DFT results

Q: What does DFT (LDA) give for the (001) surface plane of Ni8Te (nickel telluride) (I4/mmm, tetragonal) (7.2 Å slab)?
A: The net magnetic moment is 0.37 μB/atom.

Q: What does HSE03 give for the neutral iridium vacancy in Ir-Al compound IrAl5 (I4/mcm, tetragonal) (48 atoms per supercell)?
A: The density of states within about 0.4 eV of the Fermi level is 0.276 states/eV per atom.